Calculated properties

crystal & case & functional & E$_{HOMO}$ − E$_{vac}$ (atom side) [eV] & E$_{LUMO}$ vs. vacuum level on the side with the atom [eV] \\
\hline
Sc adatom on a free-standing 1T-PtSe$_{2}$ monolayer with a nearest-neighbour Se divacancy across the layer, one vacancy in the top and one in the bottom face & as adsorbed, periodic sheet model with 46 atoms & r²SCAN+rVV10 & -5.18 & -4.97 \\
one Mn adatom on freestanding monolayer h-BN with a single V_B, in-plane lattice expanded by 4% biaxially & as adsorbed, periodic sheet model with 71 atoms & HSE06+rVV10 on r²SCAN+rVV10 geometries & -5.68 & -3.59 \\
lone tantalum atom on a free-standing one-layer 1H-MoSe$_{2}$ membrane with a small pore of two neighbouring missing Se columns & as adsorbed, periodic sheet model with 77 atoms & r²SCAN+rVV10 & -5.17 & -4.69 \\
one Na atom on a free-standing 1H-MoSe$_{2}$ sheet missing one complete MoSe_6 trigonal prism & as adsorbed, periodic sheet model with 74 atoms & HSE06+rVV10 on r²SCAN+rVV10 geometries & -5.60 & -5.13 \\